Calculations on the band of the bend of SiH bonded to three Si (6 modes per cell) at the reacting site before the step Si-H* + SiMe3(NMe2) → Si-SiMe3* + HNMe2 on Si(110) with a full monolayer of H in on-top sites (cell covering 1.3 square nanometres) with rev-vdW-DF2 (remark: not checked against measurements) yield a surface-normal component of the infrared intensity per cell of 3.6 km/mol. Calculations on a neutral Be atom on Ga's site in H-covered GaN(0001)-2×2 with N adatoms (1.05 nm² cell) with r2SCAN+rVV10 (remark: the polar slab has an unscreened field) yield a mean length of the Be atom's bonds to the host (in the top atomic layer (a covered site)) of 1.69 Å and a mean length of the Be atom's bonds to the host (in the fifth atomic layer) of 1.81 Å. With ωB97M(2) with measured sublimation enthalpies and rev-vdW-DF2's formation energy of the solid, we obtain for the reaction NbH3Cp2(g) + 2 SiH3CH3(g) → NbSi2(s) + 2 CpH(g) + 5/2 H2(g) + 2 CH4(g) (remark: the same calculation in ωB97M-V missed its lab check) a 298 K reaction enthalpy of -1.16 eV. With r2SCAN on r2SCAN+rVV10 geometries, we obtain for an O atom (in C5MoO5; bonded to C; one of 5 alike) of reacted Mo(CO)6 (split into C5MoO5 (on Ge) and CO (on Ge)) on adsorbate-free Ge(100) with buckled Ge-Ge dimers in a p(2×2) arrangement (surface coverage 0.78 nm⁻²) (remark: other products may be lower) a ground-state Bader charge of O of -1.16 e and a spread of initial-state O 1s binding-energy shifts over like sites (maximum minus minimum) of 0.34 eV. With rev-vdW-DF2, we obtain for an ordered monolayer of the phosphonic acid C6H7O3P (R-PO(OH)2 → RPO3H* + H*, R = phenyl, H* on a surface anion) on clean α-Al2O3(0001) surface (2.56 molecules/nm², 1 per cell) (remark: this kind of calculation missed its lab check; such tilts were far too large; protons moved, so the layer isn't quite the equation's product; includes a rearrangement of the surface) a chain tilt angle from the surface normal of 6 deg. Calculations on the reaction Os(OH)2(g) + e⁻ → Os(OH)⁺(g) + OH⁻(g) + e⁻ with PBE0-D3(BJ)//ωB97X-D3(BJ) (remark: not checked against measurements; a ground state's spin is unsure) yield a thermochemical onset at 0 K of 10.95 eV. With r2SCAN+rVV10, we obtain for a free-standing (001) film of 6 cation layers cut from polar orthorhombic (Pca21) Hf0.5Zr0.5O2 (polar axis c, Hf and Zr in alternate planes, 1×2 cell, with 2 × (OH⁻ added on the positive face and H⁺ added on the negative face), doped with 1 Sr for Hf and 1 O vacancy per 53 Å² cell, dopants in the middle layers) (remark: not checked against measurements; the doped film is only metastable) a solution energy relative to rock-salt SrO and monoclinic HfO2 of 0.116 eV per Sr. Calculations on a Ga atom (neighbours O at 1.86, 1.88, 2.05 and 2.15 Å; H at 1.64 Å; nearest metal Ga at 3.07 Å; 1.64 Å from the defect) at an O vacancy holding one H (charge +1; as H on metal; the missing O was bonded to 3 Ga; nearest metals Ga at 1.8 Å, Ga at 1.8 Å, Ga at 2.6 Å, Ga at 3.1 Å and Ga at 3.4 Å) in glassy Ga2O3 with HSE06 on r2SCAN geometries (remark: such values missed their lab check; a learned potential made the glass) yield a ⁷¹Ga C_Q of 15.5 MHz and an EFG asymmetry parameter η of 0.86. Calculations on an O atom (bonded to 2 In and 1 Zn; 2.89 Å from the defect) at an O vacancy holding two H (charge 0; as two H on metals; the missing O was bonded to 2 In and 2 Ga; nearest metals Ga at 1.8 Å, In at 2.1 Å, Ga at 2.4 Å, In at 2.5 Å and In at 3.6 Å) in amorphous InGaZnO4 cooled from the melt at 270 K/ps with HSE06 on r2SCAN geometries (remark: such values missed their lab check; a learned potential made the glass) yield a nuclear quadrupole coupling constant C_Q of ¹⁷O of 6.20 MHz. Calculations on hydrolytic scission by liquid water of the phosphorus–oxygen bond in PO(OH)2-OSi(OH)3 (a cluster representing phosphorus-doped silica glass) (associative route in pure H₂O, 3 explicit waters in addition to the reactants) with ωB97M-V/C-PCM//B3LYP-D4 (remark: this method missed its lab check) yield a ΔG(separated reactants → reactant complex) at 25 °C of -21.5 kJ/mol, a Gibbs energy of activation for TS1 measured from the separated reactants (P-O formation and H transfer, 25 °C) of 126.2 kJ/mol, a Gibbs free energy of the first intermediate (adduct) relative to the separated reactants at 25 °C of 116.4 kJ/mol, a Gibbs free energy of the second intermediate (adduct) relative to the separated reactants at 25 °C of 72.5 kJ/mol, a TS3 free energy vs. free reactants (H transfer with P-O bond rupture, 25 °C) of 101.3 kJ/mol and a ΔG of the product complex vs. separated reactants (25 °C) of 13.0 kJ/mol. Calculations on Al(CH2CHCH2)I2* → AlI2* + CH2CHCH2* on Al/Ir-terminated IrAl(110) with harmonic transition-state theory on rev-vdW-DF2 (remark: this method missed its lab check on barriers) yield a log10 of the forward rate coefficient in s⁻¹ at 200 °C of 2.8, a log10 of the forward rate coefficient in s⁻¹ at 300 °C of 4.7, a log10 of the forward rate coefficient in s⁻¹ at 400 °C of 6.0, a log10 of the site-normalized backward rate constant in s⁻¹ at unit coverages, 300 °C of 4.6 and a log10 of the reactive uptake coefficient per gas-surface collision at T = 300 °C of 0.0. Calculations on the fcc Ir(001)/O (15.2 atoms/nm²)/fcc Ir(001) interface (sequence from the lowest layer up, close-packed atomic rows parallel to each other) with r2SCAN (remark: this method missed its lab check; an idealized interface; the parted faces rebuild; a lower structure may exist) yield a W_sep (weakest cleavage plane) of 1.72 J m-2.